## 2H delafossite silver aluminate, under +1.12% shear between [11-20] and [0001]
PBEsol results
total energy per atom referenced to zero strain: 0.094 meV/atom
shear stress component: 0.220 GPa

## akimotoite (magnesium metasilicate) in R-3, under +6.75% shear between [11-20] and [0001]
PBEsol results
total energy per atom referenced to zero strain: 12.85 meV/atom
shear stress component: 6.857 GPa

## ZnMoO4 in P2/c, -3% biaxial strain in the (100) plane
PBEsol results
total energy per atom referenced to zero strain: 14.70 meV/atom
mean in-plane stress (negative in compression): -7.383 GPa

## intermetallic LaCu₂Ga₃ in P6/mmm, under biaxial strain of -0.8% in the (10-10) plane
PET-OMat-S (machine-learned potential) results
total energy per atom referenced to zero strain: 1.327 meV/atom
mean in-plane stress (negative in compression): -1.473 GPa

## intermetallic Pd₃Au in I4/mmm, (100)-plane biaxial strain: -2.25%, cell clamped out of plane
PET-OMat-S (machine-learned potential) results
total energy per atom referenced to zero strain: 18.04 meV/atom
mean in-plane stress (negative in compression): -8.427 GPa

## SnGe₂C in R3m, under biaxial strain of -1% in the (0001) plane
PET-OMAD-S (machine-learned potential) results
total energy per atom referenced to zero strain: 2.357 meV/atom
mean in-plane stress (negative in compression): -1.988 GPa

## half-Heusler TiPtGe in F-43m, +1.5% uniaxial strain along [110], other dimensions held
PET-OMAD-S (machine-learned potential) results
total energy per atom referenced to zero strain: 2.989 meV/atom
uniaxial tensile stress (negative in compression): 3.659 GPa

## Sr2SnI6 in C2/m, +3% biaxial strain in the (001) plane, other dimensions held
r2SCAN+D3(BJ) results
total energy per atom referenced to zero strain: 6.604 meV/atom
mean in-plane stress (negative in compression): 0.726 GPa